DFT results

Formula & Functional & Remark & lg(k_f/s⁻¹) at 200 °C, site-normalised, unit coverages & lg(k_f/s⁻¹) at 300 °C, site-normalised, unit coverages & lg(k_f/s⁻¹) at 400 °C, site-normalised, unit coverages & log10 of the site-normalized backward rate constant in s⁻¹ at unit coverages, 300 °C \\
\hline
elementary step CH3C(O)CHC(CH2)O* + O* → CH2C(O)CHC(CH2)O* + OH* on Ir(100) & harmonic transition-state theory on rev-vdW-DF2 & this method missed its lab check on barriers & 4.9 & 6.4 & 7.4 & 2.1 \\